- Rh3Pt3Au2Zn4 in I4/mmm, No. 139: DFT (PBEsol) volume 14 Å³/atom
- CuHg2BS4 in I-4, No. 82, uniaxial strain ε = +0.75% along [100]: PET-OMat-S (machine-learned potential) volume 20 Å³/atom
- ScPt2Zn3 in P6/mmm, No. 191, under biaxial strain of +0.5% in the (0001) plane: DFT (r2SCAN) volume 16 Å³/atom
- Si3C in P63mc, No. 186: PET-MAD-S 1.6 (machine-learned potential) volume 15 Å³/atom